| formula | case | method | remark | result |
|---|---|---|---|---|
| F2/C54-TiSi2(001), clean surface | coverage 0.64 per nm², reacted: split into 2 × F (on Ti), 1 F-F bond opened | r²SCAN+rVV10 | the thin slab distorts; the surface is metastable, as it has a lower form | d_min(F_ads-Ti_surf) 1.80 Å |
| polar orthorhombic HfO2 (space group Pca2₁) | (011)-oriented film under -1% epitaxial (biaxial) strain, coherent switching in which polar and spacer layers interchange | LDA | not checked against measurements | polarisation switching barrier 76.4 meV per formula unit; P_s along c (ΔP/2) 58.7 μC/cm2 |
| polar Pca2₁ ZrO2 containing Sr on 3.12% of cation sites together with compensating O-site vacancies on 1.56% of O sites | (111) film, 0% biaxial strain, Zr31SrO63 SQS cell, homogeneous polarization switching with polar and spacer layers interchanged | HSE06 on r²SCAN+rVV10 geometries | not checked against measurements | polarisation switching barrier 42.6 meV per formula unit |
| gas-phase dissociative electron attachment e⁻ + SnMe3(OCH2CF3) → SnMe2(OCH2CF3) + CH3⁻ | - | r²SCAN-D4//ωB97X-D3(BJ) | not checked against measurements | thermochemical onset at 0 K 2.78 eV |